Calculated properties

| compound | system | theory | remark | lowest segregation energy relative to an interstitial site in bulk NiSi$_2$ (negative = favored) [eV] |
|---|---|---|---|---|
| interstitial N at the Σ11 symmetric tilt grain boundary (113)[1$\bar{1}$0] in NiSi$_2$ with the fluorite (CaF2) structure | area per solute atom of 0.72 nm² | RPBE | not checked against measurements | -1.55 |